Computed values

3C-SiC, F at an interstitial site (F_i), charge state -1, free-carrier scattering neglected by PBEsol (partly with r2SCAN force constants) + T-matrix and Boltzmann transport (remark: the same calculation in r2SCAN missed its lab check on dopants that give free carriers; the defect's scattering is probably a little low; may not be converged in the phonon mesh) → threshold defect concentration (lowering the lattice thermal conductivity at 300 K by 10%) 1.2e+19 cm⁻³, threshold defect concentration (lowering the lattice thermal conductivity at 300 K by 50%) 1.9e+20 cm⁻³